DFT results

* [Mo(C6H6O7)(OH)2(H2O)](aq), distorted octahedral, triplet, ligand bound by 1 alcohol OH and 2 carboxyl O, protonated at carboxyl O and coordinated alcohol O; ligand, in any protonation state: citrate: B3LYP-D4/C-PCM with no outer waters molybdenum–carboxyl oxygen bond length 2.049 Å, Mo–OH_alcohol distance to the ligand 2.248 Å, shortest Mo–OH bond length 1.898 Å, longest Mo–OH bond length 1.910 Å, Mo–OH2 bond length 2.177 Å